DFT results

With r2SCAN, we obtain for ordered Zn0.5Hg0.5S (Pmn2_1) (+1.5% biaxial (001) strain at constant perpendicular cell length) an energy relative to the unstrained cell of 4.548 meV/atom and a mean in-plane stress, positive in tension of 2.106 GPa.

Calculations on SnSi3Ge4 (P3m1) with BEEF-vdW yield an energy of formation of 0.1 eV/atom.